At the PBEsol on HSE06 geometries level, the Si$_{\mathrm{C}}$-As$_{\mathrm{Si}}$ complex in 4H-SiC (4H polytype, charge 0, spin 1/2, on the hexagonal site of C and the quasi-cubic site of Si, about Cs symmetry, nucleus: Si with 4 C at 1.86 to 1.89 Å, 2.81 Å from the atom with the most spin, mean of 2 alike) (remark: this charge is never the stable one; the isotropic part lacks core polarization) shows an isotropic ²⁹Si hyperfine coupling a of -15.6 MHz and an axial ²⁹Si hyperfine coupling b (A∥ = a + 2b) of -0.64 MHz.